Sr4RuO6 (R-3c) by DFT (r2SCAN) -> volume 14.8 Å³ per atom
Cu3Si (P63/mmc) by DFT (r2SCAN) -> phonon-limited resistivity at 300 K along the best direction 5.47 μΩ cm
langasite-type Ca3Al3NbSi2O14, temperature: 300 by Boltzmann equation in PET-MAD, on a structure that the potential relaxed and DFT didn't -> share of the lattice thermal conductivity that is tunnelling between modes at 300 K by the Boltzmann equation in a learned potential 48.01 %, share of the heat-carrying phonons' scattering that is by four-phonon collisions at 300 K by the Boltzmann equation in a learned potential 9.3 %, free path beyond which half of the heat is carried at 300 K by the Boltzmann equation in a learned potential 1.4 nm, lattice thermal conductivity along a at 300 K by the Boltzmann equation in a learned potential 1.52 W/(m K), lattice thermal conductivity along b at 300 K by the Boltzmann equation in a learned potential 1.52 W/(m K), lattice thermal conductivity along c at 300 K by the Boltzmann equation in a learned potential 1.79 W/(m K)
Na7Cd5 (C2/m) by r²SCAN+rVV10 -> lowest optical vibration at Γ 22 cm⁻¹, highest vibration at Γ, without the longitudinal shift 179 cm⁻¹
Ta4SiC2 (Cmcm), (130)-oriented surface by DFT (r2SCAN) -> surface energy 1.91 J/m²
Pr2MoB2O9 (P-1) by the Bethe-Salpeter equation for an X-ray absorption spectrum (on r²SCAN's bands) (remark: at one of O's 9 sites) -> cross-section at the first peak of the O K edge by the Bethe-Salpeter equation 1.49 Mb
Zn2GaO2N (P63mc) by hybrid DFT (HSE06) -> net magnetic moment 0.00 μB per atom
PrFe4B4 (P42/n) by r²SCAN+DMFT at 600 K with a fixed double counting, paramagnetic, from the conductivity under 0.5 eV -> plasma energy of the conductivity under 0.5 eV by DMFT 2.69 eV
Y3NiSn2 (Pnma), (101) surface by r²SCAN+rVV10 -> work function 3.19 eV
Sc4Os7Ge6 (Im-3m) by r²SCAN, for the best-conducting or the mean polarisation (remark: above a zero of ε1 at 0.72 eV that is too damped to count) -> energy of the lowest plasmon for the best-conducting or the mean polarisation 21.37 eV
VIr2 (I41/amd) by r²SCAN, with independent particles -> film's extinction coefficient k at 248 nm 3.29, film's refractive index n at 248 nm 1.51
Ag2CdGeSe4 (Pc), carriers: electrons by HSE06 with spin-orbit coupling where it matters, over all directions -> mean electron effective mass 0.12 electron masses